{"formula": "BH2 adsorbed on Rh(111) precovered with 2.5 Me-amd per nm²", "case": "1.57 nm² cell, Me-amd: N,N'-dimethylacetamidinate", "xc": "rev-vdW-DF2", "remark": "this method missed its lab check on clean surfaces; the clean surface's cell may differ in width", "adsorption energy penalty vs. the clean surface (positive = weaker binding) [eV]": -0.01}
{"formula": "initially adsorbate-free Mo(100) slab with F added at an areal density of 7.6 nm⁻²", "case": "recoil ejection of F from the surface, F atom 0.01 Å below the topmost atom, with 2 F-Mo bonds to the surface, recoil along the outward surface normal, 0.79 nm² cell, 0 K", "xc": "r2SCAN molecular dynamics", "remark": "this method missed its lab check on differences between elements' cohesive energies; the fragment may still share charge with the slab where its flight was stopped", "recoil energy at the ejection threshold [eV]": 5.81, "recoil threshold in units of the frozen-atom removal energy": 1.04}